Simulation summary

Task: estimate the HSE06 ΔSCF on r2SCAN+rVV10 geometries result for a surface C atom (bonded to 3 C, and to O of the adsorbate; level with the adsorbate-free surface's top heavy atom) beside reacted atomic O (turned into OH (with H from the slab, on C)) on diamond(111), with one H on each top C atom (coverage 1.14 per nm²) (remark: other products may be lower).
Answer: BE(C 1s) relative to E_vac of the surface prior to adsorption (single-line experimental calibration) 289.84 eV and C 1s BE shift from the substrate signal 1.61 eV

Q: What does r²SCAN give for Ni2Al3 (No. 164) (D513 structure, in tension along [2-1-10], other stresses relaxed) (remark: past the first instability in r2SCAN)?
A: The [01-10] lateral strain at a longitudinal tensile strain of 17.5% is -2.9 %, the [01-10] lateral strain at a longitudinal tensile strain of 20% is -3.2 %, the [01-10] lateral strain at a longitudinal tensile strain of 22.5% is -3.5 %, the [01-10] lateral strain at a longitudinal tensile strain of 25% is -3.7 % and the [01-10] lateral strain at a longitudinal tensile strain of 27.5% is -3.9 %.

Task: estimate the r2SCAN with HSE06 band edges result for Mn_i in tetragonal GeO2 (remark: a lower state may be missing; a further charge may be stable).
Answer: most positive thermodynamically stable charge state 4 e and lowest stable defect charge state 0.00 e

Q: What does r²SCAN give for a regular Al-O bond near the interface of Al2O3 on Ge(001) (0.9 Å into the amorphous Al2O3 from interface 1, the upper (001) face of Ge against Al2O3, total charge 0, reaction: Al-O + H2O → Al-OH + H-O) (remark: one path at one site in one model; an end point may not be fully relaxed; the end is hardly a minimum; more than one step, with one saddle converged; the path dips below its start; only H's modes are counted, with one too many at the saddle; not checked against measurements)?
A: The zero-point energy correction to the forward activation energy, with hydrogen is -0.028 eV, the zero-point energy contribution to the forward reaction barrier for deuterium is -0.020 eV, the zero-point energy correction to the reverse barrier for hydrogen is -0.008 eV, the zero-point energy correction to the reverse barrier for deuterium is -0.006 eV, the zero-point energy of the products minus that of the reactants, with hydrogen is -0.020 eV and the zero-point energy contribution to ΔE of reaction, with deuterium is -0.014 eV.

Task: estimate the ωB97M-V//r2SCAN+rVV10 result for RuO4 on the Si(100)-(2×1):F surface, one F on every dimer atom (coverage 0.85 per nm², reacted: split into RuO2 (on Si) and 2 × O (on Si), 2 Ru-O bonds opened) (remark: not checked against measurements; other products may be lower).
Answer: reactive chemisorption energy, gas-phase reference (negative = exothermic) -9.05 eV

Q: What does ωB97X-D3(BJ) give for the homogeneous gas-phase protolytic reaction between Si(CH3)4 and CH3SH producing Si(CH3)3(SCH3) and CH4?
A: The Si–C interatomic distance for the bond that reacts in the first reactant is 1.88 angstrom, the Mayer bond order of the reacting Si-C bond in the first reactant is 1.12, the Si Hirshfeld charge (first reactant) is 0.39 e, the d(H–S) of the reacting bond in the second reactant is 1.34 angstrom and the Mayer bond order of the second reactant's reacting hydrogen–sulfur bond is 0.98.

Task: estimate the GGA-PBEsol result for a 6-atom Nb cluster on the bare ZrN(100) surface (lowest form found, unreacted with the surface) (remark: the same calculation in r2SCAN+rVV10 missed its lab check; the program warned about an electronic state).
Answer: binding energy per atom relative to free atoms (positive = bound) 6.40 eV

Q: What does PBE0-D3(BJ)//ωB97X-D3(BJ) give for the gas-phase ion-pair formation e⁻ + SbMe2(NiPr2) → SbMe2⁻ + NiPr2⁺ (rearranged) + e⁻ (remark: not checked against measurements)?
A: The minimum energy thermochemically required for the reaction at 0 K is 5.95 eV.

Task: estimate the LAK on r2SCAN geometries result for a Ga atom (bonded to 4 O at 1.82 to 1.90 Å) (the highest in coupling of 4 such) in amorphous gallium-zinc oxide (2:1 Ga:Zn) (defect-free, quenched sample 7) (remark: such values missed their lab check; a learned potential made the glass).
Answer: ⁷¹Ga QCC (C_Q) 17.1 MHz

Task: estimate the r2SCAN+rVV10 result for the etch step (*Ge)SiF3 + HF(g) + H2O(g) → *GeH + H2O(g) + SiF4(g) (HF breaking the last Si-Ge back bond, with H2O as the proton's relay) on slab of Ge(111) whose top-layer atoms are each capped with one H (1.25 nm² cell) (remark: other bonds change too).
Answer: Δμ per cell along the outward normal (final minus initial surface, any gaseous product removed) 0.27 e Å

Task: estimate the ωB97M-V/C-PCM//B3LYP-D4 result for the reaction of the SiCN model cluster Si(CH3)3-NHSiH3 with two molecules of HF in water that breaks the Si–N bond (3 further explicit waters, etchant at 1 mol/L, its parts already together, associative path) (remark: this method missed its lab check; in ωB97M-V/SMD it lies below a neighboring minimum, so is no barrier from that side).
Answer: Gibbs free energy change ΔG on going from the separated reactants to the second TS (Si–N scission) at 25 °C 21.0 kJ mol⁻¹

Task: estimate the HSE06 on r2SCAN geometries result for an O atom (bonded to 4 Zn; 2.88 Å from the defect) at interstitial H (charge -1; as H on metal; nearest metals Zn at 1.7 Å, Zn at 1.7 Å, Ga at 2.9 Å, Zn at 3.2 Å and Zn at 3.2 Å) in amorphous Ga-Zn oxide (Ga:Zn = 1:5) (remark: such values missed their lab check; a learned potential made the glass; usually not the lowest form at this charge).
Answer: ¹⁷O C_Q -2.45 MHz

Q: What does rev-vdW-DF2//r2SCAN+rVV10 give for the reaction Si2H6(g) + Cl* → SiH3* + SiH3Cl(g) (exchange with a surface group; the two bonds swap partners) at a surface Sn atom next to Ge on Cl-terminated Ge(001)-(2×1) (2.56 nm² cell) (remark: not checked against measurements)?
A: The activation energy from the adsorbed state is 1.80 eV, the apparent activation energy (TS relative to the separated reactants) is 1.52 eV, the reverse activation energy from the adsorbed products is 2.21 eV and the overall activation energy, largest rise from any state to a later one, with desorption included is 1.80 eV.

Task: estimate the r²SCAN result for an In atom (bonded to 6 O; 3.91 Å from the defect) at interstitial H (charge +1; as a hydroxyl; nearest metals Zn at 2.5 Å, In at 2.7 Å, In at 2.8 Å, In at 2.8 Å and In at 3.4 Å) in amorphous In-Ga-Zn oxide (In:Ga:Zn = 10:1:1) (remark: not checked against measurements; a learned potential made the glass; without the cell's charged background, about 0.2 eV higher per unit of positive charge; with the core hole its sign may differ).
Answer: initial-state indium 1s core-electron binding energy minus its mean value in the film without defects 0.01 eV and initial-state ΔBE(In 1s) vs. the same atom without the defect 0.08 eV

Q: What does DD-PBE0 give for an O vacancy holding one H in amorphous In-Si-Zn oxide (In:Si:Zn = 3:1:2) (mean over sites) (remark: a learned potential made the glass; not checked against measurements)?
A: The lowest activation energy for one-step transfer of H from metal to oxygen forming OH, charge +1 is 1.15 eV and the easiest single-hop barrier for hydrogen migration among the metal cations, charge state +1 is 1.39 eV.

Task: estimate the PBE0-D3(BJ)//ωB97X-D3(BJ) result for the pre-reaction complex of the gas-phase ligand exchange Al(C2H5)F2 + Zn(C2H5)2 → Al(C2H5)2F + Zn(C2H5)F (singlet) (remark: not checked against measurements).
Answer: enthalpy change from the free reactants at 298 K -70.4 kJ mol⁻¹

Q: What does r²SCAN give for amorphous AlN with one added Ru atom (charge +2, mean over cells' lowest sites) (remark: a learned potential made the glass)?
A: The Bader charge of Ru is 0.38 e.

Task: estimate the r²SCAN result for the Si_La–H_i complex in hexagonal La2O3 (No. 164) (charge 0, Cs symmetry, local vibrational mode: the 5th highest of 7) (remark: its lab check passed, but had no case like this).
Answer: harmonic frequency shift on replacing the defect's hydrogen with deuterium -4.5 cm⁻¹, H/D wavenumber ratio in the harmonic approximation on deuteration of the defect 1.006 and change in harmonic wavenumber when the defect's silicon-28 atom is replaced by silicon-30 -1.2 cm⁻¹

Q: What does ωB97M-V//ωB97X-D3(BJ) give for the gas-phase dissociation CoCp(CO)(py)⁺ → CoCp(CO) + pyridine⁺ (py: pyridine) (remark: not checked against measurements)?
A: The E_diss at 0 K is 4.26 eV.

Task: estimate the LAK on r2SCAN geometries result for an O atom (bonded to 1 In and 2 Ga at 1.86 to 2.17 Å) in amorphous In-Ga oxide (In:Ga = 1:2) (defect-free, quenched sample 7) (remark: such values missed their lab check; a learned potential made the glass).
Answer: ¹⁷O C_Q 4.18 MHz

Task: estimate the LC-ωPBE-D3(BJ)/SMD//B3LYP-D4 result for the aqueous oxidation of the Si-Ge bond of Si(GeH3)(OH)2-GeH3 (a cluster model of SiGe) by HO2⁻ (4 further explicit waters, etchant at 1 mol/L, multistep oxidation) (remark: this method missed its lab check).
Answer: relative Gibbs energy of the pre-reactive complex (25 °C, separated reactants as zero) -15.0 kJ mol⁻¹, first transition-state free energy referenced to the reactants at infinite separation (silicon–oxygen bond formation, 25 °C) 25.5 kJ mol⁻¹, free energy of the adduct intermediate relative to the isolated reactants at 25 °C 7.8 kJ mol⁻¹, relative free energy ΔG of transition state 2 (H transfer accompanying Ge–O formation and rupture of Si–Ge and O–O) at 25 °C with the separated reactants taken as zero 47.8 kJ mol⁻¹ and ΔG(separated reactants → product complex) at 25 °C -479.4 kJ mol⁻¹

Task: estimate the LC-ωPBE-D3(BJ)/SMD//B3LYP-D4 result for acid-promoted Si-C bond cleavage of Si(OH)3-CH2F by H3O⁺ in aqueous solution, a cluster model for as-deposited and plasma-treated low-k dielectrics (3 further explicit waters, etchant at 1 mol/L, associative path) (remark: this method missed its lab check; probably too high, as the hydronium must stay beside the bond).
Answer: relative Gibbs energy of the pre-reactive complex (25 °C, separated reactants as zero) 31.0 kJ mol⁻¹, first transition-state free energy referenced to the reactants at infinite separation (silicon–oxygen bond formation, 25 °C) 66.3 kJ mol⁻¹, free energy of the adduct intermediate relative to the isolated reactants at 25 °C 58.2 kJ mol⁻¹, Gibbs free energy change from the separate reactants to transition state 2 (Si–C bond rupture with 2 H transfers) at 25 °C 194.1 kJ mol⁻¹ and ΔG(separated reactants → product complex) at 25 °C -63.3 kJ mol⁻¹

Task: estimate the RPBE//rev-vdW-DF2 result for MoCp2Cl2 adsorbed on Mo(110) precovered with 5.7 CH3 per nm² (1.75 nm² cell) (remark: the same calculation in rev-vdW-DF2 missed its lab check on clean surfaces; an adsorbed state may be short-lived).
Answer: E_ad (negative = bound) 1.39 eV

Q: What does RPBE//rev-vdW-DF2 give for SiH2I2 adsorbed on Si-terminated IrSi(011) (axes b < a < c) precovered with 2.5 CH2CHCH2 per nm² (1.57 nm² cell) (remark: the same calculation in rev-vdW-DF2 missed its lab check on clean surfaces; it may split as it lands; an adsorbed state may be short-lived; it binds differently on the clean surface)?
A: The change in adsorbate binding energy from the clean surface (positive = weakened, negative = strengthened) is 0.03 eV.

Q: What does HSE give for a near-interface Si vacancy in SiO2/Si0.75Ge0.25(110) with the Si0.75Ge0.25 strained to match Si (0.8 Å into the Si0.75Ge0.25 from interface 1, at a site bonded to 1 O + 3 Si) (remark: one site in one model; one charge is only metastable; includes a wider rearrangement of the stack; this method missed its lab check)?
A: The optical (vertical) defect level for charge -2 → -1, referenced to the valence band edge of Si0.75Ge0.25 is 0.77 eV, the relaxation energy after the vertical transition from charge -2 to -1 is 0.42 eV and the total mass-weighted displacement, -1/-2 is 2.8 amu^½ Å.

Q: What does PBEsol on rescaled r2SCAN geometries give for Ar bound to the Al vacancy in AuAl2 (No. 225) (Ar next to 4 Au and 6 Al, including the vacancy's formation, Ar taken from Ar gas, removed Al referred to the pure element) (remark: not checked against measurements)?
A: The solution energy E_sol excluding zero-point energy is 5.23 eV and the impurity solution energy after r2SCAN zero-point correction is 5.25 eV.

Q: What does r2SCAN molecular dynamics give for one impact of a neutral 5 eV O atom on rearranged amorphous Si3N4 with F and NH (incident along the normal, aimed at a point 0.1 Å from the highest Si atom, on a line that passes 0.69 Å from F 0.6 Å above the top and 0.10 Å from Si 0.8 Å below the top, slab at 0 K, depths below the host's highest atom, negative above it) (remark: the total energy wasn't well conserved; one trajectory, not a mean; a learned potential made the glass)?
A: The projectile kinetic energy at 67.2 fs is 0.95 eV, the projectile kinetic energy at 70.2 fs is 0.38 eV, the projectile kinetic energy at 121.2 fs is 0.42 eV, the projectile kinetic energy at 143.7 fs is 0.31 eV, the projectile kinetic energy at 181.2 fs is 0.40 eV and the projectile kinetic energy at 257.7 fs is 0.22 eV.

Task: estimate the r2SCAN on HSE06 geometries result for the La_Zr–W_Hf complex in HfZrO4 (No. 7) (polar orthorhombic phase, Hf and Zr in alternate (001) planes, charge -3, spin 1, about C1 symmetry, nucleus: La with 8 O at 2.22 to 2.65 Å, part of the defect, 3.66 Å from the atom with the most spin) (remark: hardly checked against measurements for such a metal; the isotropic part lacks core polarization).
Answer: ¹³⁹La isotropic hyperfine coupling constant 2.88 MHz and ¹³⁹La dipolar hyperfine term A_dip (A∥ = A_iso + 2A_dip) 0.45 MHz

Task: estimate the HSE result for vanadium incorporated on the Hf sublattice in monoclinic HfO2 (No. 14) (charge +2, spin 1/2, about C1 symmetry) (remark: a lower, rearranged state exists).
Answer: total spin-up minus spin-down population of the Hf atoms -0.03 electrons, total spin-up minus spin-down population of the O atoms 1.05 electrons and total spin-up minus spin-down population of the V atoms -0.02 electrons

Task: estimate the r2SCAN+rVV10 result for the rock-salt phase of AlN containing 2.08 at.% Ti (cation basis) and 2.08 at.% C (anion basis) (stress-free, one quasi-random Al47TiCN47 cell) (remark: this method missed its lab check).
Answer: total energy relative to the wurtzite structure 291.8 meV per formula unit

Task: estimate the rev-vdW-DF2 result for O absorbed interstitially just beneath the Ti5Si3(0001) surface with Si/Ti termination (2.1 O atoms/nm², most stable site 2.15 to 4.3 Å deep).
Answer: maximum host-atom displacement 0.07 angstrom and energy cost of distorting the host lattice 0.14 eV

Task: estimate the DD-r2SCAN result for the Be_Ga–Ca_Ga complex in GaN (net spin 1 μB at charge -1 and 0 μB at charge -2) (remark: the pair isn't bound at some charges).
Answer: offset ΔQ of the potential energy curve minima for charge states -1 and -2 1.73 amu^½ Å and peak atomic displacement for the -1/-2 charge-state pair 0.13 angstrom